First-principles data

Crystal; System; Functional; Remark; Result
solution-phase reaction H2O + Al(OH)2(NHAlF2(H2O))(H2O) → Al(OH)2(NH2)(H2O) + AlF2(OH)(H2O) (H2O solvent); solutes in molecular (undissociated) form, 1 M in pure water, implicit solvation only; r2SCAN-D4/SMD//B3LYP-D4; checked against only a few measurements; ΔG_rxn at 25 °C -28.4 kJ mol⁻¹
H2O2 + Cd(OH)(TeH)(H2O)2 reaction yielding H2O + Cd(OH)(OTeH)(H2O)2 in water; solutes in molecular (undissociated) form, 1 M in pure water, implicit solvation only; ωB97M-V/SMD//B3LYP-D4; checked against only a few measurements; "ΔG_rxn at 25 °C -150.2 kJ mol⁻¹; electronic energy of reaction -167.5 kJ mol⁻¹"
SiF3(SiH2F) + H2O2 reaction yielding SiF3(OSiH2F) + H2O in water; solutes in molecular (undissociated) form, 1 M in pure water, implicit solvation only; PBE0-D3(BJ)/SMD//B3LYP-D4; checked against only a few measurements; ΔG_rxn at 25 °C -551.9 kJ mol⁻¹
reaction of H3PO4 with Sn(OH)3(OSnF(OH)2) in water to give SnF(OH)2(OP(O)(OH)2) and Sn(OH)4; solutes in molecular (undissociated) form, 1 M in pure water, implicit solvation only; DLPNO-CCSD(T)/CBS//B3LYP-D4 plus ωB97M-V/SMD solvation; checked against only a few measurements; ΔG_rxn at 25 °C -3.0 kJ mol⁻¹
HF + Zr(OH)(OSiH3)3 reaction yielding SiH3(OH) + ZrF(OH)(OSiH3)2 in water; solutes in molecular (undissociated) form, 1 M in pure water, implicit solvation only; PBE0-D3(BJ)/SMD//B3LYP-D4; "checked against only a few measurements; the continuum hydrates HF too weakly"; ΔG_rxn at 25 °C -33.3 kJ mol⁻¹
aqueous reaction Br2 + Si2H6 → SiH3Br + SiH3Br; solutes in molecular (undissociated) form, 1 M in pure water, implicit solvation only; ωB97M-V/C-PCM//B3LYP-D4; checked against only a few measurements; ΔG_rxn at 25 °C -274.5 kJ mol⁻¹
the aqueous reaction HF + H16GeO2Si9 (SMILES O[Si]1(O)[SiH]2[SiH2][SiH]3[SiH2][SiH]([SiH2]2)[SiH2][GeH]1[SiH2]3) → H17FGeO2Si9 (SMILES O[Si](O)(F)[SiH]1[SiH2][SiH]2[SiH2][GeH2][SiH2][SiH]([SiH2]2)[SiH2]1); undissociated molecules at 1 mol/L in pure water, no explicit solvent; LC-ωPBE-D3(BJ)/SMD//B3LYP-D4; "checked against only a few measurements; the continuum hydrates HF too weakly"; ΔG_rxn at 25 °C -82.4 kJ mol⁻¹
CH3C(O)OOH + SiH2(CH3)2 reaction yielding CH3COOH + SiH(OH)(CH3)2 in water; solutes in molecular (undissociated) form, 1 M in pure water, implicit solvation only; ωB97M-V/C-PCM//B3LYP-D4; checked against only a few measurements; ΔG_rxn at 25 °C -429.1 kJ mol⁻¹